alpha-Al2O3 [R-3c], La on Al's site next to La on Al's site, charge +1, spin 1/2, about C1 symmetry, nucleus: O with 3 Al at 1.87 to 1.97 Å and 1 La at 2.64 Å, with the most spin; DFT-HSE06; ¹⁷O principal hyperfine coupling constant (smallest in magnitude) 23.3 MHz; ¹⁷O HFC principal value A$_{ii}$ (second largest in magnitude) 23.5 MHz; ¹⁷O A-tensor eigenvalue of largest magnitude -219 MHz; core-polarization contribution to the ¹⁷O isotropic hyperfine coupling constant 68.2 MHz
alpha-quartz SiO$_2$ [P3$_2$21, no. 154], gallium–copper complex ($\mathrm{Ga_{Si}}$–$\mathrm{Cu_{i}}$), charge -1, spin 1/2, about C1 symmetry, nucleus: O with 2 Si at 1.61 to 1.69 Å, 2.77 Å from the atom with the most spin; DFT-HSE06 (remark: this charge is never the stable one); ¹⁷O principal hyperfine coupling constant (smallest in magnitude) -76.0 MHz; ¹⁷O HFC principal value A$_{ii}$ (second largest in magnitude) -77.0 MHz; ¹⁷O A-tensor eigenvalue of largest magnitude -131 MHz; core-polarization contribution to the ¹⁷O isotropic hyperfine coupling constant 13.7 MHz
cubic Y2O3 [Ia-3], Ge on Y's site, charge 0, spin 1/2, on the Y site with 6 O at a mean 2.28 Å, about C3 symmetry, nucleus: O with 3 Y at 2.17 to 2.23 Å, 2.62 Å from the atom with the most spin, mean of 3 alike; DFT-HSE06 (remark: this charge is never the stable one); ¹⁷O principal hyperfine coupling constant (smallest in magnitude) -29.8 MHz; ¹⁷O HFC principal value A$_{ii}$ (second largest in magnitude) -29.8 MHz; ¹⁷O A-tensor eigenvalue of largest magnitude -55.3 MHz; core-polarization contribution to the ¹⁷O isotropic hyperfine coupling constant 6.53 MHz
β-Ga2O3 [C2/m], N on O's site next to interstitial Ga, charge +1, spin 1/2, on the O site with 3 Ga at a mean 1.87 Å, about Cs symmetry, nucleus: O with 4 Ga at 1.95 to 2.06 Å, 1.95 Å from the atom with the most spin, mean of 2 alike; DFT-HSE06 (remark: this charge is never the stable one); ¹⁷O principal hyperfine coupling constant (smallest in magnitude) -66.8 MHz; ¹⁷O HFC principal value A$_{ii}$ (second largest in magnitude) -66.9 MHz; ¹⁷O A-tensor eigenvalue of largest magnitude -101 MHz; core-polarization contribution to the ¹⁷O isotropic hyperfine coupling constant 8.26 MHz
HfSiO$_4$ [I4$_1$/amd, no. 141], aluminum–vacancy complex ($\mathrm{Al_{Si}}$–$\mathrm{v_{O}}$), charge 0, spin 1/2, about Cs symmetry, nucleus: O with 1 Si at 1.65 Å and 2 Hf at 2.15 to 2.24 Å, 3.85 Å from the atom with the most spin; DFT-HSE06; ¹⁷O principal hyperfine coupling constant (smallest in magnitude) -11.2 MHz; ¹⁷O HFC principal value A$_{ii}$ (second largest in magnitude) -11.4 MHz; ¹⁷O A-tensor eigenvalue of largest magnitude -17.8 MHz; core-polarization contribution to the ¹⁷O isotropic hyperfine coupling constant 0.86 MHz
monoclinic ZrO$_2$, scandium–tantalum complex ($\mathrm{Sc_{Zr}}$–$\mathrm{Ta_{Zr}}$), charge -1, spin 1/2, about C1 symmetry, nucleus: O with 3 Zr at 2.15 to 2.27 Å and 1 Ta at 2.16 Å, 2.16 Å from the atom with the most spin; DFT-HSE06; ¹⁷O principal hyperfine coupling constant (smallest in magnitude) 3.90 MHz; ¹⁷O HFC principal value A$_{ii}$ (second largest in magnitude) 5.43 MHz; ¹⁷O A-tensor eigenvalue of largest magnitude -6.64 MHz; core-polarization contribution to the ¹⁷O isotropic hyperfine coupling constant 1.49 MHz
monoclinic HfO$_2$ [P2$_1$/c, no. 14], tin–yttrium complex ($\mathrm{Sn_{Hf}}$–$\mathrm{Y_{Hf}}$), charge +1, spin 1, about C1 symmetry, nucleus: O with 2 Hf at 2.11 to 2.20 Å and 1 Y at 2.25 Å, with the most spin; DFT-HSE06; ¹⁷O principal hyperfine coupling constant (smallest in magnitude) 37.1 MHz; ¹⁷O HFC principal value A$_{ii}$ (second largest in magnitude) 37.8 MHz; ¹⁷O A-tensor eigenvalue of largest magnitude -139 MHz; core-polarization contribution to the ¹⁷O isotropic hyperfine coupling constant 49.9 MHz
HfZrO4 [Pc], N on O's site next to Y on Zr's site, polar orthorhombic phase, Hf and Zr in alternate (001) planes, charge +1, spin 1/2, on the O site with 2 Hf and 1 Zr at a mean 2.11 Å, about C1 symmetry, nucleus: O with 1 N at 1.36 Å, 1 Hf at 2.10 Å and 1 Zr at 2.26 Å, 1.36 Å from the atom with the most spin; DFT-HSE06; ¹⁷O principal hyperfine coupling constant (smallest in magnitude) 16.0 MHz; ¹⁷O HFC principal value A$_{ii}$ (second largest in magnitude) 19.0 MHz; ¹⁷O A-tensor eigenvalue of largest magnitude -103 MHz; core-polarization contribution to the ¹⁷O isotropic hyperfine coupling constant 32.3 MHz
rutile GeO$_2$ [P4$_2$/mnm, no. 136], germanium-site rhodium ($\mathrm{Rh_{Ge}}$), charge +1, spin 1, about D2h symmetry, nucleus: O with 2 Ge at 1.89 to 1.95 Å and 1 Rh at 1.91 Å, 1.91 Å from the atom with the most spin, mean of 4 alike; DFT-HSE06; ¹⁷O principal hyperfine coupling constant (smallest in magnitude) 5.38 MHz; ¹⁷O HFC principal value A$_{ii}$ (second largest in magnitude) 6.44 MHz; ¹⁷O A-tensor eigenvalue of largest magnitude -36.1 MHz; core-polarization contribution to the ¹⁷O isotropic hyperfine coupling constant 11.1 MHz
anatase TiO2 [I41/amd], Ni on Ti's site, charge -2, spin 1, about D2d symmetry, nucleus: O with 2 Ti at 1.83 to 1.91 Å and 1 Ni at 2.01 Å, 2.01 Å from the atom with the most spin, mean of 4 alike; DFT-HSE06; ¹⁷O principal hyperfine coupling constant (smallest in magnitude) -19.8 MHz; ¹⁷O HFC principal value A$_{ii}$ (second largest in magnitude) -20.1 MHz; ¹⁷O A-tensor eigenvalue of largest magnitude -28.8 MHz; core-polarization contribution to the ¹⁷O isotropic hyperfine coupling constant 1.52 MHz